Calculated properties

According to B2GP-PLYP-D3(BJ)//ωB97X-D3(BJ), the gas-phase dissociative electron attachment e⁻ + Cu(acac)(PMe3) → Cu(PMe3)⁻ (as loosely held pieces) + acac (acac: acetylacetonato) (remark: not checked against measurements) has a thermochemical onset at 0 K of 4.13 eV.